Zn8SeS6O in F-43m was studied in LDA, where its formation energy referenced to the P-43m phases of Zn4SeS3 and Zn4S3O equals 23.67 meV/atom.